First-principles data

At the r²SCAN+rVV10 level, a surface F atom (bonded to Hf; 0.5 Å below the adsorbate-free surface's top heavy atom) beside intact adsorbed WF6 on HfO2(-111) (monoclinic, fluorinated, F coverage 18.3 nm⁻²) (at a coverage of 0.76/nm²) (remark: the surface is metastable, as it has a lower form; a bond of the surface opens) shows a F–Hf bond length of 1.92 Å.